Computed values

formula & symmetry & system & lab value & theory & remark & result \\
\hline
Sr2NiPdGa4 & Amm2 & - & - & r2SCAN meta-GGA & - & V/N 20.9 Å3/atom \\
CaIr2As2 & P4/nmm & - & - & r2SCAN meta-GGA & - & volume-normalized absorption cross section of a small nanosphere in water (400–700 nm) 20 μm²/μm³; volume-normalized absorption cross section of a small nanosphere in water (700–1350 nm) 6.5 μm²/μm³ \\
Sc6GeAs2Se3 & C2/m & - & - & r2SCAN meta-GGA & - & V/N 20.6 Å3/atom \\
NaZn(BH4)3 & P21/c & - & - & r2SCAN meta-GGA & - & shortest B–H bond length 1.20 angstrom; shortest Zn–H bond length 1.81 angstrom; shortest Na–H bond length 2.34 angstrom \\
Cr2RhIr & Cmmm & - & - & r2SCAN meta-GGA & - & L* 82; color coordinate a* 1; CIE b* 3; C* 3 \\
Lu3Ru2Pd & P4/mmm & - & - & r2SCAN meta-GGA & - & ρλ along the worst axis 16.3 ×10⁻¹⁶ Ω m² \\
Mg5Ge2Bi2 & Cmce & - & - & r2SCAN meta-GGA & - & ρλ along the worst axis 72.6 ×10⁻¹⁶ Ω m² \\
La3NiInS7 & P63 & - & - & r2SCAN meta-GGA & - & bulk-to-shear modulus ratio 2.00; longitudinal sound velocity vL 4.40 km s⁻¹; sound velocity vT (shear mode) 2.41 km s⁻¹; average elastic wave velocity vm 2.69 km s⁻¹; θ_Debye 279 K; theoretical minimum κL 0.62 W/mK \\
Hf2ZrNi3PdAs4 & Pm & - & - & r2SCAN meta-GGA & - & shortest Ni–As bond length 2.38 angstrom; shortest Pd–As bond length 2.46 angstrom; shortest Zr–As bond length 2.60 angstrom; shortest Hf–As bond length 2.70 angstrom \\
CrMn5Co2 & I4/mmm & - & - & r2SCAN meta-GGA & - & avg. Bader charge (Cr) 0.25 e; avg. Bader charge (Mn) 0.18 e; avg. Bader charge (Co) -0.57 e \\
C6H10Br4FeN2 & P21/m & - & - & r2SCAN+rVV10 & - & ΔHf -0.27 eV/atom \\
Tl3GeTe3 & P-1 & - & density 7.61 g/cm³ (experimental density) & r2SCAN+rVV10 & - & ΔE_hull 0.0 meV per atom; atomization energy per atom 2.95 eV/atom; calculated density 7.51 g/cm^3; ΔEf with SOC -0.234 eV/atom \\
Sc2Ni3Ga9 & C2/c & - & - & r2SCAN meta-GGA & - & 3d-projected local density of states at the Fermi level per eV per scandium atom 1.15; 3d-projected local density of states at the Fermi level per eV per nickel atom 0.66; 4s-projected local density of states at the Fermi level per eV per gallium atom 0.089; 4p-projected local density of states at the Fermi level per eV per gallium atom 0.20 \\
Ca2CoNi3As4 & P-4m2 & - & - & r2SCAN meta-GGA & - & plasma frequency 3.90 eV; Fermi velocity vF (rms) 4.69 ×10⁵ m/s; bulk resistivity × electron mean free path 16.5 ×10⁻¹⁶ Ω m²; smallest principal plasma frequency 2.87 eV; Drude plasma energy (maximum over directions) 4.32 eV; figure of merit ρλ along the optimal transport axis 13.3 ×10⁻¹⁶ Ω m² \\
SrCoC & P21/c & - & - & r2SCAN meta-GGA & - & single-crystal elastic constant C46 -23.2 GPa \\
CrSbSe & P213 & - & - & r2SCAN meta-GGA & - & size of the Sb NMR quadrupolar coupling CQ 723 MHz; Sb NQR frequency ν_NQR (highest line) 217 MHz; EFG Vzz (Se) 17.0 ×10²¹ V/m²; quadrupole asymmetry parameter for selenium 0.00 \\
TbRuB2 & Pnma & 99Ru Mössbauer spectroscopy & - & r2SCAN meta-GGA & - & chemical isomer shift of Ru relative to ruthenium metal -0.21 mm/s; electric quadrupole interaction parameter eQV_zz for ruthenium 0.51 mm/s; EFG Vzz (Ru) 6.55 ×10²¹ V/m²; quadrupole asymmetry parameter for ruthenium 0.78 \\
HgUO4 & Cmmm & - & - & r2SCAN+rVV10 & - & ΔE_hull 0.0 meV per atom; atomization energy per atom 5.34 eV/atom; calculated density 9.21 g/cm^3; ΔEf with SOC -2.336 eV/atom \\
MnFeZn & I4mm & - & - & r2SCAN meta-GGA & - & 3d-projected local density of states at the Fermi level per eV per manganese atom 0.25; 3d-projected local density of states at the Fermi level per eV per iron atom 0.61; 3d-projected local density of states at the Fermi level per eV per zinc atom 0.010 \\
NaInSnSe4 & I-4 & - & - & HSE06 hybrid DFT & - & computed bandgap energy 2.47 eV \\
V6Mn2Al & C2/m & - & - & r2SCAN meta-GGA & - & maximum integrated spin magnetization within an atomic sphere 2.58 μ_B \\
ZnSnTeO6 & P321 & - & - & r2SCAN meta-GGA & - & avg. Bader charge (Zn) 1.45 e; avg. Bader charge (Sn) 2.61 e; avg. Bader charge (Te) 3.45 e; avg. Bader charge (O) -1.25 e \\
Rb2KUO4 & C2/m & - & - & HSE06 hybrid DFT & - & computed smallest direct gap 3.64 eV \\
LaFe2PaO8 & I-4m2 & - & - & HSE06 hybrid DFT & - & largest sphere-integrated Fe moment magnitude 3.82 μ_B; largest sphere-integrated O moment magnitude 0.14 μ_B \\
Li3Sn2 & P21/m & - & - & r2SCAN meta-GGA & - & DOS(EF) 0.17 per eV per atom \\
Sc3HfRh2 & Pmc21 & - & - & r2SCAN meta-GGA & - & D(EF) with spin-orbit interaction 0.87 per eV per atom; cohesive energy including spin-orbit coupling 5.43 eV/atom \\
Na2PbRu3O8 & R3m & - & - & r2SCAN meta-GGA & - & effective mass of electrons 31.00 m₀ \\
ordered In0.8Ga0.2 & P-1 & - & - & r2SCAN meta-GGA & - & shortest In–Ga bond length 2.94 angstrom \\
Ba2InBi2 & P4/mbm & - & - & r2SCAN+rVV10 & - & single-crystal elastic constant C11 43.1 GPa; single-crystal elastic constant C12 26.3 GPa; single-crystal elastic constant C13 22.0 GPa; single-crystal elastic constant C33 62.7 GPa; single-crystal elastic constant C44 22.9 GPa; single-crystal elastic constant C66 9.4 GPa \\
Sc3ZrAg2 & P4/mmm & - & - & r2SCAN meta-GGA & - & Sc 3d PDOS per atom integrated over occupied states 1.8; barycentre of the filled part of the Sc 3d band referenced to the Fermi energy -1.38 eV; Zr 4d PDOS per atom integrated over occupied states 3.3; barycentre of the filled part of the Zr 4d band referenced to the Fermi energy -1.01 eV; Ag 4d PDOS per atom integrated over occupied states 9.7; barycentre of the filled part of the Ag 4d band referenced to the Fermi energy -5.37 eV \\
WNi5Cu2 & I4/mmm & - & - & r2SCAN meta-GGA & - & 5d-projected local density of states at the Fermi level per eV per tungsten atom 0.96; 3d-projected local density of states at the Fermi level per eV per nickel atom 0.72; 3d-projected local density of states at the Fermi level per eV per copper atom 0.30 \\
Y4Sn2N & I4/mmm & - & - & r2SCAN meta-GGA & metallic, and in good metals electrons carry most of the heat & Wiedemann–Franz electronic thermal conductivity at 300 K 5.1 W/mK; bulk-to-shear modulus ratio 1.89; longitudinal sound velocity vL 4.83 km s⁻¹; sound velocity vT (shear mode) 2.69 km s⁻¹; average elastic wave velocity vm 2.99 km s⁻¹; θ_Debye 304 K; theoretical minimum κL 0.66 W/mK \\